{"formula": "KMgH3 (potassium magnesium hydride)", "sg": "Pm-3m, cubic", "xc": "r2SCAN+rVV10", "pressure coefficient of the mean refractive index [10⁻³ per GPa]": 2.48, "max. stress optical coefficient (SOC) [per TPa]": 9.4, "max. AOFM for longitudinal acoustic waves [10⁻¹⁵ s³/kg]": 0.60, "max. Brillouin FOM (n⁷p²/ρv) [10⁻⁹ m² s/kg]": 45.3}
{"formula": "LiI", "sg": "P63mc", "xc": "r2SCAN+rVV10", "pressure coefficient of the mean refractive index [10⁻³ per GPa]": 28.07, "max. stress optical coefficient (SOC) [per TPa]": 13.1, "max. AOFM for longitudinal acoustic waves [10⁻¹⁵ s³/kg]": 20.65, "max. Brillouin FOM (n⁷p²/ρv) [10⁻⁹ m² s/kg]": 204.6}
{"formula": "monoclinic Cu2SiS3", "sg": "Cc, monoclinic", "xc": "r2SCAN+rVV10", "pressure coefficient of the mean refractive index [10⁻³ per GPa]": 0.76, "max. stress optical coefficient (SOC) [per TPa]": 35.66, "max. AOFM for longitudinal acoustic waves [10⁻¹⁵ s³/kg]": 32.7, "max. Brillouin FOM (n⁷p²/ρv) [10⁻⁹ m² s/kg]": 549}
{"formula": "Li2Ti8O17", "sg": "C2/m, monoclinic", "xc": "r2SCAN+rVV10", "pressure coefficient of the mean refractive index [10⁻³ per GPa]": 2.11, "max. AOFM for longitudinal acoustic waves [10⁻¹⁵ s³/kg]": 2.84, "max. Brillouin FOM (n⁷p²/ρv) [10⁻⁹ m² s/kg]": 263.1}
{"formula": "BaS3", "sg": "P-421m", "xc": "r2SCAN+rVV10", "pressure coefficient of the mean refractive index [10⁻³ per GPa]": 28.65, "max. stress optical coefficient (SOC) [per TPa]": 13.6, "max. AOFM for longitudinal acoustic waves [10⁻¹⁵ s³/kg]": 47.85, "max. Brillouin FOM (n⁷p²/ρv) [10⁻⁹ m² s/kg]": 797.1}
{"formula": "Ca3PCl3", "sg": "Pm-3m, cubic", "xc": "r2SCAN+rVV10", "pressure coefficient of the mean refractive index [10⁻³ per GPa]": 13.38, "max. stress optical coefficient (SOC) [per TPa]": 13.8, "max. AOFM for longitudinal acoustic waves [10⁻¹⁵ s³/kg]": 7.46}
{"formula": "Ba2AsBr", "sg": "R-3m, rhombohedral", "xc": "r2SCAN+rVV10", "pressure coefficient of the mean refractive index [10⁻³ per GPa]": 36.07, "max. stress optical coefficient (SOC) [per TPa]": 14.67, "max. AOFM for longitudinal acoustic waves [10⁻¹⁵ s³/kg]": 81.37, "max. Brillouin FOM (n⁷p²/ρv) [10⁻⁹ m² s/kg]": 1079}
{"formula": "CsTaCl6 (cesium hexachlorotantalate)", "sg": "R-3, rhombohedral", "xc": "r2SCAN+rVV10", "pressure coefficient of the mean refractive index [10⁻³ per GPa]": 59.65, "max. stress optical coefficient (SOC) [per TPa]": 27.24, "max. AOFM for longitudinal acoustic waves [10⁻¹⁵ s³/kg]": 78.6, "max. Brillouin FOM (n⁷p²/ρv) [10⁻⁹ m² s/kg]": 591.2}
{"formula": "Ba2PCl", "sg": "R-3m, rhombohedral", "xc": "r2SCAN+rVV10", "pressure coefficient of the mean refractive index [10⁻³ per GPa]": 33.94, "max. stress optical coefficient (SOC) [per TPa]": 21.3, "max. AOFM for longitudinal acoustic waves [10⁻¹⁵ s³/kg]": 84.29, "max. Brillouin FOM (n⁷p²/ρv) [10⁻⁹ m² s/kg]": 1227.5}
{"formula": "Li2CuNbSe4", "sg": "P-42m, tetragonal", "xc": "r2SCAN", "pressure coefficient of the mean refractive index [10⁻³ per GPa]": 68.99, "max. stress optical coefficient (SOC) [per TPa]": 24.6, "max. AOFM for longitudinal acoustic waves [10⁻¹⁵ s³/kg]": 100.21}
{"formula": "NaTlO", "sg": "C2/m, monoclinic", "xc": "r2SCAN+rVV10", "pressure coefficient of the mean refractive index [10⁻³ per GPa]": 29.81, "max. AOFM for longitudinal acoustic waves [10⁻¹⁵ s³/kg]": 110.91, "max. Brillouin FOM (n⁷p²/ρv) [10⁻⁹ m² s/kg]": 1779}
{"formula": "Cs3AuTe2", "sg": "R-3c, rhombohedral", "xc": "r2SCAN", "pressure coefficient of the mean refractive index [10⁻³ per GPa]": 51.84, "max. AOFM for longitudinal acoustic waves [10⁻¹⁵ s³/kg]": 176.4, "max. Brillouin FOM (n⁷p²/ρv) [10⁻⁹ m² s/kg]": 768.1}
{"formula": "ZrOSe", "sg": "P213", "xc": "r2SCAN+rVV10", "pressure coefficient of the mean refractive index [10⁻³ per GPa]": 3.54, "max. stress optical coefficient (SOC) [per TPa]": 9.31, "max. AOFM for longitudinal acoustic waves [10⁻¹⁵ s³/kg]": 4.59, "max. Brillouin FOM (n⁷p²/ρv) [10⁻⁹ m² s/kg]": 92.0}
{"formula": "Cs3Sc2Cl9", "sg": "R-3c, rhombohedral", "xc": "r2SCAN+rVV10", "pressure coefficient of the mean refractive index [10⁻³ per GPa]": 36.36, "max. stress optical coefficient (SOC) [per TPa]": 7.4, "max. AOFM for longitudinal acoustic waves [10⁻¹⁵ s³/kg]": 22.98, "max. Brillouin FOM (n⁷p²/ρv) [10⁻⁹ m² s/kg]": 278.1}
{"formula": "orthorhombic InS", "sg": "Pnnm", "xc": "r2SCAN+rVV10", "pressure coefficient of the mean refractive index [10⁻³ per GPa]": 88.97, "max. stress optical coefficient (SOC) [per TPa]": 41.13, "max. AOFM for longitudinal acoustic waves [10⁻¹⁵ s³/kg]": 399.77, "max. Brillouin FOM (n⁷p²/ρv) [10⁻⁹ m² s/kg]": 5102}
{"formula": "Li3Be2I7", "sg": "C2/m, monoclinic", "xc": "r2SCAN+rVV10", "pressure coefficient of the mean refractive index [10⁻³ per GPa]": 73.49, "max. stress optical coefficient (SOC) [per TPa]": 24.2, "max. AOFM for longitudinal acoustic waves [10⁻¹⁵ s³/kg]": 172.82, "max. Brillouin FOM (n⁷p²/ρv) [10⁻⁹ m² s/kg]": 782}
{"formula": "K3Cu3P2", "sg": "R-3m, rhombohedral", "xc": "r2SCAN", "pressure coefficient of the mean refractive index [10⁻³ per GPa]": 44.58, "max. stress optical coefficient (SOC) [per TPa]": 105.05, "max. AOFM for longitudinal acoustic waves [10⁻¹⁵ s³/kg]": 168.29, "max. Brillouin FOM (n⁷p²/ρv) [10⁻⁹ m² s/kg]": 1649.3}
{"formula": "RbIBr2", "sg": "R-3m", "xc": "r2SCAN+rVV10", "pressure coefficient of the mean refractive index [10⁻³ per GPa]": 57.47, "max. stress optical coefficient (SOC) [per TPa]": 37.41, "max. AOFM for longitudinal acoustic waves [10⁻¹⁵ s³/kg]": 140.48, "max. Brillouin FOM (n⁷p²/ρv) [10⁻⁹ m² s/kg]": 1441}
{"formula": "YInS2", "sg": "R-3m, rhombohedral", "xc": "r2SCAN", "pressure coefficient of the mean refractive index [10⁻³ per GPa]": 34.44, "max. stress optical coefficient (SOC) [per TPa]": 38.98, "max. AOFM for longitudinal acoustic waves [10⁻¹⁵ s³/kg]": 62.66, "max. Brillouin FOM (n⁷p²/ρv) [10⁻⁹ m² s/kg]": 3925.7}
{"formula": "RbNa2Nb3O9", "sg": "P3c1, trigonal", "xc": "r2SCAN", "pressure coefficient of the mean refractive index [10⁻³ per GPa]": 10.80, "max. AOFM for longitudinal acoustic waves [10⁻¹⁵ s³/kg]": 33.13, "max. Brillouin FOM (n⁷p²/ρv) [10⁻⁹ m² s/kg]": 1452.1}
{"formula": "vacancy-ordered double perovskite cesium titanium iodide", "xc": "r2SCAN+rVV10", "pressure coefficient of the mean refractive index [10⁻³ per GPa]": 135.80, "max. stress optical coefficient (SOC) [per TPa]": 136.61, "max. AOFM for longitudinal acoustic waves [10⁻¹⁵ s³/kg]": 738.25, "max. Brillouin FOM (n⁷p²/ρv) [10⁻⁹ m² s/kg]": 2073}
{"formula": "SrGeSe2", "sg": "P21/c, monoclinic", "xc": "r2SCAN+rVV10", "pressure coefficient of the mean refractive index [10⁻³ per GPa]": 51.99, "max. AOFM for longitudinal acoustic waves [10⁻¹⁵ s³/kg]": 191.11, "max. Brillouin FOM (n⁷p²/ρv) [10⁻⁹ m² s/kg]": 4325}
{"formula": "spinel zinc indium sulfide", "xc": "r2SCAN", "pressure coefficient of the mean refractive index [10⁻³ per GPa]": -4.17, "max. stress optical coefficient (SOC) [per TPa]": 14.17, "max. AOFM for longitudinal acoustic waves [10⁻¹⁵ s³/kg]": 3.96, "max. Brillouin FOM (n⁷p²/ρv) [10⁻⁹ m² s/kg]": 9.1}
{"formula": "CsHICl", "sg": "P4/mbm, tetragonal", "xc": "r2SCAN+rVV10", "pressure coefficient of the mean refractive index [10⁻³ per GPa]": 51.89, "max. stress optical coefficient (SOC) [per TPa]": 39.7, "max. AOFM for longitudinal acoustic waves [10⁻¹⁵ s³/kg]": 54.59, "max. Brillouin FOM (n⁷p²/ρv) [10⁻⁹ m² s/kg]": 631.1}
{"formula": "diaspore (aluminum oxyhydroxide)", "xc": "r2SCAN", "pressure coefficient of the mean refractive index [10⁻³ per GPa]": 0.44, "max. stress optical coefficient (SOC) [per TPa]": 2.05, "max. AOFM for longitudinal acoustic waves [10⁻¹⁵ s³/kg]": 0.16, "max. Brillouin FOM (n⁷p²/ρv) [10⁻⁹ m² s/kg]": 20.9}
{"formula": "Ba2NI", "sg": "R-3m, rhombohedral", "xc": "r2SCAN+rVV10", "pressure coefficient of the mean refractive index [10⁻³ per GPa]": 16.73, "max. stress optical coefficient (SOC) [per TPa]": 54.95, "max. AOFM for longitudinal acoustic waves [10⁻¹⁵ s³/kg]": 24.1, "max. Brillouin FOM (n⁷p²/ρv) [10⁻⁹ m² s/kg]": 811}
{"formula": "CaIn4I6", "sg": "P4/mnc", "xc": "r2SCAN+rVV10", "pressure coefficient of the mean refractive index [10⁻³ per GPa]": 142.24, "max. stress optical coefficient (SOC) [per TPa]": 93.9, "max. AOFM for longitudinal acoustic waves [10⁻¹⁵ s³/kg]": 896.67, "max. Brillouin FOM (n⁷p²/ρv) [10⁻⁹ m² s/kg]": 5326.1}
{"formula": "Cs2CdI2Cl2", "sg": "I4/mmm, tetragonal", "xc": "r2SCAN+rVV10", "pressure coefficient of the mean refractive index [10⁻³ per GPa]": 33.98, "max. stress optical coefficient (SOC) [per TPa]": 16.71, "max. AOFM for longitudinal acoustic waves [10⁻¹⁵ s³/kg]": 50.9, "max. Brillouin FOM (n⁷p²/ρv) [10⁻⁹ m² s/kg]": 332.4}
{"formula": "Cs2NaInCl6 (cesium sodium indium chloride)", "sg": "Fm-3m, cubic", "xc": "r2SCAN+rVV10", "pressure coefficient of the mean refractive index [10⁻³ per GPa]": 17.85, "max. stress optical coefficient (SOC) [per TPa]": 5.99, "max. AOFM for longitudinal acoustic waves [10⁻¹⁵ s³/kg]": 8.30, "max. Brillouin FOM (n⁷p²/ρv) [10⁻⁹ m² s/kg]": 124.4}
{"formula": "Zn4SI6", "sg": "R3, rhombohedral", "xc": "r2SCAN+rVV10", "pressure coefficient of the mean refractive index [10⁻³ per GPa]": 33.44, "max. stress optical coefficient (SOC) [per TPa]": 19.5, "max. AOFM for longitudinal acoustic waves [10⁻¹⁵ s³/kg]": 35.44, "max. Brillouin FOM (n⁷p²/ρv) [10⁻⁹ m² s/kg]": 618.4}
{"formula": "K3BAs2", "sg": "C2/c", "xc": "r2SCAN", "pressure coefficient of the mean refractive index [10⁻³ per GPa]": 18.85, "max. stress optical coefficient (SOC) [per TPa]": 89.82, "max. AOFM for longitudinal acoustic waves [10⁻¹⁵ s³/kg]": 21.51, "max. Brillouin FOM (n⁷p²/ρv) [10⁻⁹ m² s/kg]": 1452.5}
{"formula": "RbMo2SbO8", "sg": "P2/c, monoclinic", "xc": "r2SCAN+rVV10", "pressure coefficient of the mean refractive index [10⁻³ per GPa]": 43.11, "max. stress optical coefficient (SOC) [per TPa]": 65.46, "max. AOFM for longitudinal acoustic waves [10⁻¹⁵ s³/kg]": 188.2, "max. Brillouin FOM (n⁷p²/ρv) [10⁻⁹ m² s/kg]": 2342.3}